DFT results

Mg-Cu-Zn compound MgCu2Zn4 (R-3m), (0001) slab, d_slab = 6.2 Å by HSE06 -> work function Φ 4.1 eV
Mg-Co compound Mg4Co (C2/c), (001) slab, d_slab = 11.7 Å by LDA -> work function Φ 2.8 eV
LaNiGe2 (lanthanum nickel germanide) (Cmcm), (001) slab, d_slab = 4.2 Å by HSE06 -> work function Φ 3.8 eV
HfTa5Mo4 (P4/mmm), (110) surface, 9.1 Å film by r2SCAN+rVV10 -> work function Φ 4.7 eV
Ta3CSe3, sheet by r2SCAN -> work function Φ 4.8 eV
Au-In-Sn compound AuInSn2 (R3m), (11-20) slab, d_slab = 4.3 Å by rMS-RPBEl -> work function Φ 4.1 eV
ScMoC2 (P63/mmc), (11-20) surface, 6.2 Å film by HSE06 -> work function Φ 3.7 eV
Mg-Sc-Zn-In compound MgScZnIn (F-43m), (110) slab, d_slab = 16.8 Å by r2SCAN -> work function Φ 4.2 eV
PtB (I4/mmm), (100) surface, 9.5 Å film by HISS+SOC -> work function Φ 5.2 eV
K2AgVSe4 (Fddd), (100) surface, 7.3 Å film by r2SCAN+D3(BJ)-ATM -> work function Φ 4.1 eV
Sr2P (strontium phosphide) (Fd-3m), (001) slab, d_slab = 12.5 Å by r2SCAN+SOC -> work function Φ 2.7 eV
Pt-Cu compound PtCu (I4_1/amd), (001) slab, d_slab = 3.8 Å by HSE06 -> work function Φ 5.2 eV
CaRhN (calcium rhodium nitride) (P4/mmm), (110) slab, d_slab = 12.6 Å by BLYP (remark: doubtful) -> work function Φ 2.9 eV
Cu6Al (R-3m), (11-20) surface, 5.2 Å film by HSE06 (remark: doubtful) -> work function Φ 4.2 eV
Fe-Co compound FeCo5, (010) slab, thickness of about 10 Å, with substitution of the outermost Co by Pt by r2SCAN -> work function Φ 5.1 eV
beta-PtO2, (110) slab, d_slab = 9.5 Å by PBEsol -> work function Φ 6.8 eV
LaAuAs (lanthanum gold arsenide) (P6_3/mmc), (11-20) slab, d_slab = 8.8 Å by vdW-DF -> work function Φ 3.6 eV
Pt-Cu-Ga compound Pt4CuGa (C2/m), (100) slab, d_slab = 22.0 Å by r2SCAN -> work function Φ 5.6 eV
Sr-Mg-Pt-Ga compound SrMg2PtGa (I4mm), (100) slab, d_slab = 6.6 Å by HISS+SOC -> work function Φ 3.3 eV
Mn2AuN (manganese gold nitride) (R-3m), (11-20) slab, d_slab = 5.7 Å by WC -> work function Φ 4.2 eV
Ta2Se (P4/nmm), sheet, 3 layers by LDA -> work function Φ 3.9 eV
Sc4AsSe4 (I4/m), (001) slab, d_slab = 10.8 Å by PBEsol -> work function Φ 4.0 eV
Sc-Au-Al compound Sc5AuAl4 (P4/mmm), (110) slab, d_slab = 9.5 Å by r2SCAN+SOC -> work function Φ 3.6 eV
Ca-Zn-Ga compound Ca5Zn4Ga (P4/mmm), (101) slab, d_slab = 3.5 Å by HSE06 -> work function Φ 3.0 eV